DFT results

| compound | space group | case | method | remark | surface formation energy [J/m^2] |
|---|---|---|---|---|---|
| WPdP2 | P63/mmc | (11-20) surface, 8.5 Å thick film | DFT (PBEsol) | - | 1.88 |
| SrS3 | Aea2 | (0 1 0) surface, 12.1 Å thick film | optB88-vdW | doubtful: it includes the strain energy of another functional's geometry | 0.47 |
| AlCr5 | Cmmm | (0 1 0) surface, 12.1 Å thick film | optB86b-vdW | doubtful: it includes the strain energy of another functional's geometry | 3.44 |
| AlLa5Mg4 | P4/mmm | (1 1 0) surface, 5.5 Å thick film | r2SCAN meta-GGA | - | 0.86 |
| Co4Mn | I4/m | (1 1 0) surface, 3.9 Å thick film | PET-OMat-S (machine-learned potential) | - | 2.70 |
| CuAuSrGe2 | I-4m2 | (1 0 0) surface, 10.9 Å thick film | DFT (PBEsol) | - | 1.00 |
| NaReO4 | I41/a | (001) surface, 8.7 Å film | DFT (PBEsol) | - | 0.19 |
| Zn2BeSe2Te | P3m1 | (11-20) surface, 6.0 Å thick film | r²SCAN+D3(BJ) | - | 0.59 |
| TiAgIn | C2/m | (001) surface, 9.6 Å film | DFT-LDA | doubtful: it includes the strain energy of another functional's geometry | 1.38 |
| Pb4SnSeTe4 | R-3m | (11-20) surface, 9.0 Å film | r²SCAN+rVV10 | - | 0.41 |
| Ru2MoNb3 | P4/mmm | (1 1 0) surface, 9.0 Å thick film | WC | doubtful: it includes the strain energy of another functional's geometry | 2.53 |
| Pb2AlZr5 | I4/mcm | (1 0 1) surface, 9.9 Å thick film | HSE06 hybrid DFT | doubtful: it includes the strain energy of another functional's geometry | 1.62 |